compound; method; remark; relative energy of substitutional Ni, referenced to the most stable Ni state there [eV]; ΔE(Ni_Al–V_Al) vs. the lowest-energy Ni configuration there [eV]; energy penalty for Ni as an interstitial or interstitialcy relative to its most stable state there [eV]
grain boundary diffusion of Ni along the Σ5 (210)[001] symmetric tilt grain boundary in fcc Al; PBEsol; the same calculation in r2SCAN missed its lab check; 0.26; 0.53; 0.00